crystal & space group & case & method & remark & result \\
\hline
intermetallic BaPt2Cd4 & No. 136 & r2SCAN structure & PBEsol + Boltzmann transport with a constant mean free path & the same calculation in r2SCAN missed its lab check & ordinary weak-field Hall coefficient at 295 K (negative if electron-like) (field along a) 0.834 ×10⁻¹⁰ m³/C; ordinary weak-field Hall coefficient at 295 K (negative if electron-like) (field along c) 0.352 ×10⁻¹⁰ m³/C; ordinary weak-field Hall coefficient at 295 K (negative if electron-like) (averaged over directions) 0.673 ×10⁻¹⁰ m³/C \\
Si(100)-(2×1) with two H per dimer, one on each dimer atom & - & reaction RuCpEt(CO)2 → Ru(C5H5)Et(CO)* + CO (RuCpEt(CO)2 = dicarbonyl(cyclopentadienyl)(ethyl)ruthenium), 1.18 nm² cell, gas at 10 Pa & transition-state theory on rev-vdW-DF2//r²SCAN+rVV10 & this method missed its lab check on sticking probabilities; a lower path may exist; with estimated vibrations & log10 of the net rate per site in s⁻¹, ignoring competing reactions (150 °C) -21.6; log10 of the net rate per site in s⁻¹, ignoring competing reactions (250 °C) -17.6; log10 of the net rate per site in s⁻¹, ignoring competing reactions (350 °C) -14.8; log10 of the net rate per site in s⁻¹, ignoring competing reactions (450 °C) -12.8 \\
reaction Ta(N(CH3)2)3(NH3)* → Ta(N(CH3)2)2(NH3)* + N(CH3)2* on N-terminated ε-TaN(10-11) & - & - & rev-vdW-DF2 & this method puts whole depositions too far uphill & reaction energy (each species adsorbed separately) -1.01 eV \\
Al3Ta & I4/mmm & Al vacancy, the 4d Al site, D022 structure & r²SCAN + dilute-defect thermodynamics & not checked against measurements & effective formation energy at low temperature (stoichiometric crystal) 2.12 eV \\
gas-phase reaction HN(CH3)2 → CH3NCH2 + H2 & - & - & CCSD(T)//PBE0-D3(BJ) & the same calculation in ωB97M-V missed its lab check on main-group barriers & activation enthalpy at 298 K (one step) 425.1 kJ/mol \\
Br-loss channel forming SnBrI⁻ in DEA to gaseous SnBr2I & - & - & B2GP-PLYP-D3(BJ)//ωB97X-D3(BJ) & not checked against measurements & thermochemical threshold energy at 0 K -0.29 eV \\
bare (110) face of molybdenum & - & reaction MoCl5 → MoCl4* + Cl* at a full inhibitor layer of trimethoxy(phenyl)silane (bound by SiPh(OMe)3 → SiC9H13O3* + ½ H2; 1.3 per nm²), 1.54 nm² cell, gas at 10 Pa & transition-state theory on rev-vdW-DF2//r²SCAN+rVV10 & not checked against measurements; an upper limit; other bonds change too; with estimated vibrations & log10 of the net rate per site in s⁻¹, ignoring competing reactions (250 °C) 4.1; log10 of the net rate per site in s⁻¹, ignoring competing reactions (400 °C) 4.1; log10 of the net rate per site in s⁻¹, ignoring competing reactions (550 °C) 4.0 \\
bare α-Al2O3(0001) & - & reacted SiMeCl3 (split into CH3Cl2Si (on Al and O) and Cl (on Al)), coverage 0.73 per nm² & r²SCAN on r²SCAN+rVV10 geometries & other products may be lower & shift of the vacuum level by the adsorbate (relative to the adsorbate-free surface) 0.64 eV \\
MgO (magnesium oxide) & No. 225 & slip by 1/2[1-10] on the (111) plane & HSE06 on r²SCAN geometries & not checked against measurements & unstable stacking fault energy (relaxed only along the normal) 2465 mJ/m² \\
the intermediate in the aqueous cleavage of the Si-Si bond of Si(BH3⁻)(SiH3)(OH)-SiH3 (a cluster model of silicon with boron) by HF2⁻ & - & 3 further explicit waters, etchant at 1 mol/L, direct path with no adduct; at this point: with the bond broken and a new group on the center & B3LYP-D4/C-PCM & continuum solvation is poor at so high a charge & Si-Si distance (bond to the leaving group) 4.176 Å; Si-F distance (new bond) 1.673 Å; angle between the new bond and the bond to the leaving group 92 degrees \\
low-density non-crystalline InGaZnO4 (mass density 5.53 g/cm³) & - & In atom (neighbours O at 2.11, 2.12, 2.13 and 2.26 Å; nearest metal In at 3.05 Å; 2.15 Å from the defect) with the most spin in its sphere at an O vacancy (charge +1; the missing O was bonded to 2 In and 1 Ga; nearest metals In at 1.9 Å, In at 2.2 Å, Ga at 2.9 Å, Ga at 3.2 Å and Zn at 3.2 Å) & HSE06 on r²SCAN geometries & a learned potential made the glass; this form is never the stable one in HSE06 & net s spin on the atom (in its PAW sphere) 0.094 electrons; net p spin on the atom (in its PAW sphere) 0.061 electrons; net d spin on the atom (in its PAW sphere) 0.010 electrons \\
β-Si3N4 & - & Al–O defect pair (Al_Si–O_i), charge +1, spin 1, about C1 symmetry, nucleus: N with 2 Si at 1.73 to 1.75 Å and 1 Al at 1.83 Å, 3.0 Å from the atom with the most spin & DD-PBE0 on HSE06 geometries & the sign means little, as η is near 1 & quadrupole coupling eQVzz/h of ¹⁴N 1.88 MHz \\
nitrogen adatom layer on the aluminum-terminated RuAl(100) surface & - & 1.07 nm² cell & r²SCAN+rVV10//rev-vdW-DF2 & not checked against measurements & mean formation energy per adsorbate (0.9 per nm², against N2(g)) -0.54 eV; mean formation energy per adsorbate (11.2 per nm², against N2(g)) -0.84 eV \\
the gas-phase abstraction NbI5 + CH3 → NbI4 + CH3I & - & - & ωB97X-D3(BJ) & - & Hirshfeld charge on the Nb in the first product 0.40 e; C-I distance (new bond in the second product) 2.12 Å; C-I Mayer bond order (new bond in the second product) 1.05; Hirshfeld charge on the C in the second product -0.12 e \\
SiO2 (nitrided) on SiC (4H polytype, (11-20) plane) & - & Si atom (bonded to 1 O at 1.62 Å, 1 N at 1.75 Å and 2 C at 1.87 Å; 0.7 Å into the 4H-SiC from the interface) in a stack & HSE06 & one small model of the interface & intrinsic-atomic-orbital (IAO) charge of Si (ground state) 1.42 e \\
O vacancy near the interface of orthorhombic Hf0.5Zr0.5O2(100) on amorphous Al2O3 & - & 0.0 Å into the amorphous Al2O3 from interface 1, total charge 0, reaction: among the atoms of the O vacancy + H2, a step that breaks Al-H and Al-H and forms Zr-H and Hf-H & r²SCAN & one path at one site in one model; a more direct path may be much lower; a higher saddle may be missing; more than one step, with one saddle converged; not checked against measurements & energy of the transition state relative to the neutral site alone and H2 in the gas -0.19 eV \\
C15 ZrZn2 & Fd-3m & - & RPBE//rev-vdW-DF2 & not checked against measurements & harmonic enthalpy of formation at 298 K -0.287 eV/atom \\
the gas-phase abstraction SiH3CH3 + Br → SiH2CH3 + HBr & - & - & collision-limit rate theory on ωB97M-V//ωB97X-D3(BJ) & no saddle was found, and the real rate may be far lower & log10 of an upper bound on the reaction probability per collision (100 °C, high-pressure limit) -2.7; log10 of an upper bound on the reaction probability per collision (200 °C, high-pressure limit) -1.8; log10 of an upper bound on the reaction probability per collision (300 °C, high-pressure limit) -1.1; log10 of an upper bound on the reaction probability per collision (400 °C, high-pressure limit) -0.7 \\
amorphous InGaZnO_x (In/Ga/Zn molar ratio 1/4/1) & - & O atom (bonded to 1 In and 2 Ga at 1.82 to 2.06 Å), defect-free, quenched sample 2 & r²SCAN & such values missed their lab check; a learned potential made the glass; the sign means little, as η is near 1 & quadrupole coupling C_Q of ¹⁷O 4.66 MHz; field-gradient asymmetry η 0.94 \\
an isolated pair of neutral Se and Cs atoms & - & lowest electronic state found, relative to the separate atoms & scalar-relativistic r²SCAN & not checked against measurements & interaction energy (0.3 Å apart) 10864.8 eV; interaction energy (0.35 Å apart) 7400.1 eV; interaction energy (0.4 Å apart) 5122.4 eV; interaction energy (0.45 Å apart) 3616.2 eV; interaction energy (0.5 Å apart) 2646.0 eV; interaction energy (0.6 Å apart) 1521.3 eV \\
gas-phase dissociative electron attachment e⁻ + GeEtCl2 → GeCl2 + C2H5⁻ & - & - & CCSD(T)//ωB97X-D3(BJ) & not checked against measurements & thermochemical threshold energy at 0 K 1.41 eV \\
the gas-phase dissociative ionization e⁻ + B(O)Me → BO + CH3⁺ + 2 e⁻ & - & - & CCSD(T)//ωB97X-D3(BJ) & not checked against measurements & thermochemical threshold energy at 0 K 14.63 eV \\
gaseous GeH2(OMe) & - & name: dihydrido(methoxo)germanium & ωB97X-D3(BJ) & - & shortest Ge-H distance (center to ligand) 1.543 Å; longest Ge-H distance (center to ligand) 1.554 Å; Ge-O distance 1.780 Å; H-Ge-H angle 112 degrees; smallest H-Ge-O angle 104 degrees; largest H-Ge-O angle 107 degrees \\
a-In-Ga-Zn-O (In:Ga:Zn = 10:1:1) containing an O_i defect & - & at a site where it rests at charge 0 as a peroxide ion, with O bonded to In at 2.13 Å, In at 2.20 Å, and O bonded to In at 2.14 Å, In at 2.29 Å, In at 2.47 Å & r²SCAN & a learned potential made the glass; not checked against measurements, and a related check on crystals missed; the RPA puts such levels lower in energy; one site in one model & transition level below conduction band (0/-2) 0.68 eV \\
alpha-quartz SiO2 & - & C–F defect pair (C_Si–F_O), charge -1, atom: Si with 1 F at 1.66 Å, 3 O at 1.66 to 1.74 Å and 1 C at 2.15 Å, 1.1 Å from the defect & r²SCAN & - & Bader charge of Si (ground state) 3.15 e; change in the Bader charge of Si (from the perfect crystal) -0.08 e \\
an isolated pair of neutral Ar and Lu atoms & - & lowest electronic state found, relative to the separate atoms & scalar-relativistic LDA & not checked against measurements & interaction energy (0.3 Å apart) 7433.7 eV; interaction energy (0.35 Å apart) 4955.3 eV; interaction energy (0.4 Å apart) 3423.8 eV; interaction energy (0.45 Å apart) 2405.7 eV; interaction energy (0.5 Å apart) 1715.8 eV; interaction energy (0.6 Å apart) 931.9 eV \\
Pt5InAs (platinum indium arsenide) & No. 123 & r2SCAN structure & PBEsol & - & product ρλ of resistivity and mean free path (constant mean free path, along a) 47.3 ×10⁻¹⁶ Ω m²; product ρλ of resistivity and mean free path (constant mean free path, along c) 31.4 ×10⁻¹⁶ Ω m²; product ρλ of resistivity and mean free path (constant mean free path, from the conductivity's mean over directions) 40.4 ×10⁻¹⁶ Ω m² \\
first transition state (TS1) along the pathway by which HCl breaks the In–As bond of InCl2(H2O)-AsH2 (a cluster representing InAs) in water & - & 3 further explicit waters, etchant at 1 mol/L, its parts already together, a path on which the metal first binds the new group; at this point: In-Cl forms & ωB97M-V/SMD//B3LYP-D4 & - & In-As Wiberg bond order (bond to the leaving group) 0.96; intrinsic atomic orbital charge on the central In 0.95 e; intrinsic atomic orbital charge on the leaving As -0.10 e; In-Cl Wiberg bond order (forming bond) 0.21 \\
the aqueous equilibrium [Cu(CH2N5)(H2O)5]⁺ + CH2N5⁻ ⇌ [Cu(CH2N5)2(H2O)3] + 2 H2O & - & ligand, in any protonation state: 5-aminotetrazolate & ωB97M-V/C-PCM//B3LYP-D4 with no outer waters & the same calculation in ωB97M-V/SMD missed its lab check & log10 of the binding constant at 25 °C 7.5 \\
model 2 of the a-SiO2/a-InGaZnO4 interface with a nearby oxygen vacancy & - & 4.4 Å into the amorphous SiO2 from interface 1, at a site bonded to 2 Si & HSE06 & one site in one model; shallow levels aren't counted; a nearby site is lower; a lower state of another sort isn't counted & stable charge with the Fermi level at the VBM of amorphous InGaZnO4 2 e; stable charge with the Fermi level at the CBM of amorphous InGaZnO4 0.00 e \\
4H-SiC & P63mc & Mo on Si's site, on the quasi-cubic site of Si, net spin 2 μB at charge 0 and 3 μB at charge -1 & DD-r²SCAN & the spin is unsure; such values missed their lab check & vertical photoionization energy (electron release from charge -1) 0.59 eV; vertical emission energy if radiative (hole capture at charge -1) 2.91 eV \\
an isolated pair of neutral F and Cl atoms & - & lowest electronic state found, relative to the separate atoms & scalar-relativistic Hartree-Fock & not checked against measurements & interaction energy (1.4 Å apart) 0.488 eV; interaction energy (1.5 Å apart) -0.245 eV \\